Calculated properties

DFT-PBEsol run on S impurity at the hcp Ru (11-22)[1-100] symmetric tilt GB, 1.06 at/nm² of solute (remark: the same calculation in r2SCAN missed its lab check) finished: segregation energy from its most stable site in bulk Ru (negative if bound) (most stable site) = -0.87 eV
DFT-r2SCAN run on Si diffusion along the coincidence interface of Ru(0001) with Si-terminated 3C-SiC(111), matched at 4:3 surface cells, rotated by 30°, SiC strained by 1.4% and 1.4% (remark: this method missed its lab check; an idealized interface) finished: segregation energy from its most stable site in bulk Ru (negative if bound) = -0.53 eV